formula & theory & remark & shortest interfacial Al–W bond, adsorbate Al to surface W [angstrom] & shortest interfacial C–W bond, adsorbate C to surface W [angstrom] & d$_{max}$(Al-C) within the adsorbate [angstrom] \\
\hline
Al(CH3)3 adsorbed on W(110) & rev-vdW-DF2 & some starts fell apart, so it may be short-lived & 2.70 & 2.58 & 2.02 \\